Calculated properties

ωB97X-D3(BJ) predicts that the transition state of the gas-phase protolysis PtF6 + CH3OH → Pt(CH3O)F5 + HF (triplet path, step 1 of 2) has a Pt-F distance (bond that the reaction breaks) of 2.14 Å, a Pt-F Mayer bond order (bond that the reaction breaks) of 0.30, a H-O distance (bond that the reaction breaks) of 6.07 Å, a H-O Mayer bond order (bond that the reaction breaks) of 0.00, a Pt-O distance (bond that the reaction forms) of 5.14 Å and a Pt-O Mayer bond order (bond that the reaction forms) of 0.00.